Simulation summary

Task: estimate the r2SCAN+rVV10 result for Na2ThPa2Te6 (C2/m, No. 12).
Answer: first-neighbor distance r(Pa–Te) 3.12 angstrom, first-neighbor distance r(Th–Te) 3.15 angstrom and first-neighbor distance r(Na–Te) 3.18 angstrom